First-principles data

RhSb2 in P21/c was studied in PBEsol, where its formation energy from the elements equals -0.48 eV per atom. the molybdenum tungsten manganese silicide MoW₂Mn₆Si₃ in C2/m, No. 12 was studied in SCAN (remark: doubtful: it includes the strain energy of another functional's geometry), where its formation energy from the elements equals -0.14 eV per atom. Within rVV10, a two-dimensional (2D) nanosheet of lead manganese iodide PbMn₂I₆ in C2/m, No. 12 (1 monolayer) is found to have a formation energy from the elements of -0.71 eV per atom. SrCa2Zn5Ga4 in C2 was studied in WC (remark: doubtful: it includes the strain energy of another functional's geometry), where its formation energy from the elements equals -0.34 eV per atom. the strontium palladium phosphide SrPd₂P₄ in I4/mmm, No. 139 was studied in MACE-MPA-0 (machine-learned potential), where its formation energy from the elements equals -0.63 eV per atom. Within AM05, Fe₆Co₄PdNi intermetallic in P4mm, No. 99 (remark: doubtful: it includes the strain energy of another functional's geometry) is found to have a formation energy from the elements of 0.01 eV per atom. Within HSE06, ordered Sn₀.₂₅Ge₀.₇₅ in Pmm2, No. 25 (remark: doubtful: it includes the strain energy of another functional's geometry) is found to have a formation energy from the elements of 0.06 eV per atom. Ca4Zn2Cd2As3P in Pm was studied in r2SCAN, where its formation energy from the elements equals -0.86 eV per atom. Within r2SCAN, a two-dimensional (2D) nanosheet of Bi₃SbGa₂Te₉ in Cm, No. 8 (1 monolayer) (remark: doubtful: it includes the strain energy of another functional's geometry) is found to have a formation energy from the elements of -0.20 eV per atom. Within PBEsol, Ca4Pt2Pd in R-3m is found to have a formation energy from the elements of -0.74 eV per atom. Within MACE-MPA-0 (machine-learned potential), the zirconium titanium tin oxide Zr₂TiSnO₈ in C222, No. 21 is found to have a formation energy from the elements of -2.96 eV per atom. Within PBEsol, the silver aluminum gallium selenide Ag₄Al₃GaSe₈ in P1, No. 1 is found to have a formation energy from the elements of -0.53 eV per atom. Hf2ZrS3Se3 in Cm was studied in LDA (remark: doubtful: it includes the strain energy of another functional's geometry), where its formation energy from the elements equals -1.61 eV per atom. SrEuAu2Zn4Ge2 in Amm2 was studied in HSE06, where its formation energy from the elements equals -0.50 eV per atom. the uranium bismuth oxide UBi₂O₆ in P-3m1, No. 164 was studied in MACE-MPA-0 (machine-learned potential), where its formation energy from the elements equals -2.23 eV per atom. ordered Cd₀.₈Hg₀.₂Te in Cm, No. 8 was studied in r2SCAN, where its formation energy from the elements equals -0.49 eV per atom. YScAlIn₃Te₆ in C2, No. 5 was studied in LDA, where its formation energy from the elements equals -0.72 eV per atom. Within r2SCAN, the niobium vanadium germanide Nb₂VGe₆ in C222, No. 21 is found to have a formation energy from the elements of -0.25 eV per atom. Within HSE06, Rb₃K₂LiBi₂ intermetallic in R-3m, No. 166 is found to have a formation energy from the elements of -0.44 eV per atom. CsPdC2N2Br in I4/mmm was studied in SevenNet-0 (machine-learned potential), where its formation energy from the elements equals -0.27 eV per atom. the titanium cobalt silicide Ti₂Co₃Si in P6₃/mmc, No. 194 was studied in MACE-MPA-0 (machine-learned potential), where its formation energy from the elements equals -0.61 eV per atom. Within r2SCAN, RbPbTlBr6 in P312 is found to have a formation energy from the elements of -1.19 eV per atom. Within optPBE-vdW, ordered NiTe₀.₅Se₁.₅ in R-3m, No. 166 is found to have a formation energy from the elements of -0.22 eV per atom. Within rev-vdW-DF2, AgGaP2Se4S2 in C2 is found to have a formation energy from the elements of -0.25 eV per atom. Within PET-OMat-S (machine-learned potential), the potassium copper hafnium sulfide KCuHfS₃ in Cmcm, No. 63 is found to have a formation energy from the elements of -1.29 eV per atom. Within rev-vdW-DF2, the hafnium zirconium tungsten oxide HfZrW₄O₁₆ in C2/m, No. 12 is found to have a formation energy from the elements of -2.61 eV per atom. Within r2SCAN, the lanthanum silver silicide La₂AgSi₂ in C2/m, No. 12 is found to have a formation energy from the elements of -0.68 eV per atom. As measured, Cu2Te (phase not stated) has a formation enthalpy of -10 kcal/mol (298 K). the copper telluride Cu₂Te in Cmcm, No. 63 was studied in PET-MAD-S 1.6 (machine-learned potential) (remark: doubtful: it includes the strain energy of another functional's geometry), where its formation energy from the elements equals 0.00 eV per atom. Within PBEsol, the yttrium nickel zinc oxide Y₂NiZnO₆ in R-3, No. 148 is found to have a formation energy from the elements of -2.33 eV per atom. Within SevenNet-0 (machine-learned potential), NiAgIn₂ intermetallic in Imm2, No. 44 is found to have a formation energy from the elements of -0.07 eV per atom. CoNiCu3Al5 in P4mm was studied in r2SCAN+rVV10, where its formation energy from the elements equals -0.39 eV per atom. Sb₄As₂Te₃S in Cm, No. 8 was studied in LDA (remark: doubtful: it includes the strain energy of another functional's geometry), where its formation energy from the elements equals -0.05 eV per atom.